reaction CoCp2(g) + 2/3 Si3H8(g) → CoSi2(s) + 5 C2H2(g) + 8/3 H2(g) by rev-vdW-DF2 (remark: this method missed its lab check, putting depositions too far uphill) => ZPE-uncorrected reaction energy (electronic energies only) 8.25 eV, ΔG_rxn (200 °C, each gas at 1 bar) 3.68 eV, ΔG_rxn (300 °C, each gas at 1 bar) 2.83 eV, ΔG_rxn (400 °C, each gas at 1 bar) 1.98 eV